Calculated properties

crystal	case	theory	result
homogeneous gas-phase protolytic reaction between RhCl(CO)2 and HBr producing RhBr(CO)2 and HCl	-	ωB97X-D3(BJ)	d(Rh-Cl) for the reacting bond of reactant 1 2.24 angstrom; Mayer bond order of the first reactant's reacting rhodium–chlorine bond 0.84; atomic charge of Rh in the first reactant from Hirshfeld population analysis 0.27 e; H–Br interatomic distance for the bond undergoing reaction in the second reactant 1.42 angstrom; Mayer bond order (MBO) of the reactive H–Br bond in the second reactant 0.99
the transition state of the gas-phase silylation RhCl(PF3)2 + SiHCl3 → Rh(SiCl3)(PF3)2 + HCl	singlet path, step 2 of 2	ωB97X-D3(BJ)	scissile Rh–Cl bond distance 2.45 angstrom; Mayer bond order of the Rh–Cl bond broken in the reaction 0.58; scissile H–Si bond distance 3.41 angstrom; Mayer bond order of the H–Si bond broken in the reaction 0.00; r_Rh–Si (bond formed during the reaction) 2.29 angstrom; Mayer bond order (MBO) of the Rh–Si bond created during the reaction 1.02
reaction intermediate (RhCl(CO)2 + GeH2 → Rh(GeH2Cl)(CO)2, insertion, gas phase)	S = 0, old bonds retained and new bonds formed, not on the reaction path	ωB97X-D3(BJ)	scissile Rh–Cl bond distance 2.37 angstrom; Mayer bond order of the Rh–Cl bond broken in the reaction 0.48; r_Rh–Ge (bond formed during the reaction) 2.82 angstrom; Mayer bond order (MBO) of the Rh–Ge bond created during the reaction 0.28; r_Ge–Cl (bond formed during the reaction) 2.35 angstrom; Mayer bond order (MBO) of the Ge–Cl bond created during the reaction 0.63
product complex of the gas-phase ligand metathesis RhCl3 + Al(N(CH3)2)3 → Rh(N(CH3)2)Cl2 + Al(N(CH3)2)2Cl	in the singlet electronic state	ωB97X-D3(BJ)	scissile Rh–Cl bond distance 4.76 angstrom; Mayer bond order of the Rh–Cl bond broken in the reaction 0.00; scissile Al–N bond distance 4.09 angstrom; Mayer bond order of the Al–N bond broken in the reaction 0.00; r_Rh–N (bond formed during the reaction) 1.84 angstrom; Mayer bond order (MBO) of the Rh–N bond created during the reaction 1.17